Calculated properties

When Bi migration by the vacancy mechanism in Mo (Im-3m) (on Mo's site, paired with a vacancy of Mo) is calculated with RPBE on r²SCAN geometries (remark: not checked against measurements), the migration barrier (in all three dimensions) is 1.79 eV, the top of the highest hop in which the guest moves (above the lowest guest-vacancy pair) is 0.28 eV and the solute-vacancy binding energy (positive if they attract) is 0.98 eV. We ran DFT (r2SCAN) on Cd migration by the vacancy mechanism in W (Pm-3n) (on W's site, paired with a vacancy of W) (remark: not checked against measurements) and found that its migration barrier (in all three dimensions) is 3.24 eV, its top of the highest hop in which the guest moves (above the lowest guest-vacancy pair) is 1.58 eV and its solute-vacancy binding energy (positive if they attract) is 0.63 eV.